Calculated properties

compound  space group  functional  remark  alloy formation enthalpy from the Immm parent compounds Ca4MgS5 and Ca4MgTe5 [meV atom⁻¹]
MgCa4Te3S2  Imm2  SCAN  doubtful: it includes the strain energy of another functional's geometry  62.18